First-principles data

Ni3Mn2O6 (C2); r2SCAN+U; maximum atomic magnetic moment μ_max: 3.35 μB; magnetic polarization J: 0.63 T; ferromagnetic stabilization energy relative to the lowest competing magnetic order: -47 meV per magnetic atom
BeCo2Si (Fm-3m); r2SCAN; ΔEf: -0.49 eV atom⁻¹
AuLa2Rb3O4 (R-3m); r2SCAN; cell volume per atom: 22.2 Å³ per atom
OsFeSr3O7 (I4mm); r2SCAN+U; calculated VBM–CBM gap: 0.52 eV
AlNaK2As2 (Ibam); HSE06; calculated VBM–CBM gap: 1.86 eV
Th2AsN2 (P-3m1); r2SCAN+rVV10; ΔEf: -1.72 eV atom⁻¹
K2Ge2O5 (R3); r2SCAN; crystallographic density Dx: 3.10 g/cc; atomization energy per atom: 4.46 eV atom⁻¹
MnPa2O6 (C2/c); r2SCAN; cell volume per atom: 12.6 Å³ per atom
K2MoCl6 (P4/mnc); r2SCAN+U+rVV10; net magnetization: 0.00 μB/atom
Hf2BaRaO6 (P63/mmc); HSE06; calculated VBM–CBM gap: 4.81 eV
Be4OF6 (F-43m); PBE; net magnetization: 0.00 μB/atom
Ru2MoZr (Fm-3m); r2SCAN; ΔEf: -0.11 eV atom⁻¹
RbC2O2 (C2/m); HSE06; calculated VBM–CBM gap: 4.20 eV
NiMgSi (Ama2), no spin; r2SCAN; G: 77 GPa; Young's modulus (Y): 194 GPa
Na4FeO4 (C2/c), double counting: following, kelvin: 600; PBEsol+DMFT at 600 K; share of the density of states projected onto magnetic ions at the poorer gap edge in dynamical mean-field theory (0 if there is no gap or a wide band sets it): 44 %
Ti2OCl (P-3m1); r2SCAN+rVV10; maximum atomic magnetic moment μ_max: 0.78 μB; magnetic polarization J: 0.00 T; Fermi-level spin polarization magnitude: 0.0 %; ferromagnetic stabilization energy relative to the lowest competing magnetic order: -51 meV per magnetic atom
Mn2K2O3 (P21/c); r2SCAN; crystallographic density Dx: 3.60 g/cc; formation energy with respect to competing phases: 25 meV atom⁻¹; atomization energy per atom: 4.10 eV atom⁻¹
Th(SeO3)F2 (P-1); r2SCAN+rVV10; ΔEf: -2.87 eV atom⁻¹
NiP (P21/c); PBE; net magnetization: 0.00 μB/atom
NbCu2YSr2O8 (P4/mmm); r2SCAN; crystallographic density Dx: 5.83 g/cc; formation energy with respect to competing phases: 41 meV atom⁻¹; atomization energy per atom: 5.78 eV atom⁻¹
MgHAsO4 (Pm); r2SCAN; ΔEf: -1.74 eV atom⁻¹
NbLiI2Br4 (C2); HSEsol; net magnetization: 0.00 μB/atom
RbXeF5 (Cmcm); r2SCAN; cell volume per atom: 19.5 Å³ per atom
LuHO (Pnma); r2SCAN+rVV10; cell volume per atom: 11.1 Å³ per atom
Cs2MoBr6 (I4/mmm); r2SCAN+rVV10; net magnetization: 0.00 μB/atom
LiTaCo2H6 (Pmmm), no spin; r2SCAN; ΔEf: -0.07 eV atom⁻¹
BeSc2Si2 (P4/mbm); r2SCAN; G: 78 GPa; Young's modulus (Y): 187 GPa
NaPF6 (P63/m); r2SCAN; calculated VBM–CBM gap: 8.42 eV
Al3Au2Cu4Mn3 (P-3m1); r2SCAN; cell volume per atom: 14.1 Å³ per atom
ordered In0.5Al0.5As (R3m); HSE06; calculated direct gap Eg^dir: 1.32 eV
2H-NbSe2; r2SCAN+rVV10; ΔEf: -1.01 eV atom⁻¹
Tl5Se2Br (I4/mcm); r2SCAN; bulk modulus: 23 GPa